* SnCoF6(10-10) in R-3, #148, 7.6 Å thin film: HSE net magnetic moment μ 0.38 μB/atom